DFT results

[HSE06] monoclinic HfO2 [P21/c], interstitial Ta, charge -2, spin 1/2, about C1 symmetry, nucleus: Hf with 7 O at 2.03 to 2.28 Å, 4.32 Å from the atom with the most spin (remark: hardly checked against measurements for such a metal; this charge is never the stable one; the orbital term is left out, and may be large; the isotropic part lacks core polarization): ¹⁷⁷Hf A-tensor eigenvalue of smallest magnitude = 13.7 MHz, intermediate-magnitude principal value of the ¹⁷⁷Hf hyperfine tensor = 13.8 MHz, largest-magnitude principal value of the ¹⁷⁷Hf hyperfine tensor = 15.1 MHz